Calculated properties

Ga4 La2 Lu1 Zr3 [C222]; GGA-PBEsol; longitudinal sound speed in the polycrystalline material 4.151 km s⁻¹; shear sound speed (polycrystalline) 2.172 km s⁻¹; Debye temperature from elastic wave velocities 253.0 K
Ca1 F6 Na1 Y1 [P3]; HSE; lowest zone-centre optic mode frequency (negative when imaginary) 81.82 cm-1
S3 Se3 Sn2 Zr1 [P3m1]; rVV10; enthalpy of formation -0.78 eV/atom
Ba3Hf2O7 [I4/mmm], +1.5% biaxial strain in the (100) plane; r²SCAN; static k value 34.8
Ba1 Sb2 Sn1 Zn1 [Cmc21]; r²SCAN (remark: without LO-TO splitting); maximum zone-center phonon frequency (no LO-TO splitting) 152 cm-1
CsCl-type ruthenium aluminide; rev-vdW-DF2; average DOS within approximately ±0.2 eV of the Fermi level 0.800 states/eV per atom; average vF 5.540 10⁵ m/s; ħω_p (directional average) 7.781 eV; product of resistivity and electron mean free path, averaged over directions 5.595 10⁻¹⁶ Ω m²
Ca4AlGa3O10 [Fmm2]; r²SCAN+rVV10; theoretical Eg^dir 3.391 eV
Cd3 Mg3 Se5 Te1 [P3m1]; optB88-vdW; electron effective mass m* 0.11 m_0
ScPtCd [I4mm], on the lattice of ScPtAu; HISS; theoretical band gap Eg 0.00 eV
O4 Sb1 Sc1 [C2/m]; SevenNet-l3i5 (machine-learned potential); cell volume per atom 14.2 A^3/atom
As1 Bi1 O1 Sr4 [I4mm]; r²SCAN+D3(BJ)-ATM (remark: without LO-TO splitting); maximum zone-center phonon frequency (no LO-TO splitting) 318 cm-1
Hf2InC [R3m]; LDA; enthalpy of formation -0.78 eV/atom